Calculated properties

clean Co(0001) surface, surface Co atom (bonded to 9 Co, and to 2 C of the adsorbate; 0.2 Å above the adsorbate-free surface's top heavy atom) beside the adsorbed product of the step ZnEt* → Zn* + Et* (earlier: ZnEt2 dissociates at its bond to Et), at a coverage of 1.19/nm²
functional: PBEsol ΔSCF on r2SCAN+rVV10 geometries
remark: its lab check passed, but had no case like this; the product may have lower forms; about the mean of a spin-split line
ΔBE(Co 2p3/2) vs. the substrate peak: -0.14 eV